DFT results

compound, symmetry, method, remark, frequency of the lowest Γ-point optical mode (negative values denote imaginary frequencies) [cm⁻¹]
O6Pd3Te, R3, CHGNet 0.3.0 (machine-learned potential), doubtful: it relaxed to a cell whose proportions differ from the given one's by over 8%, 77.64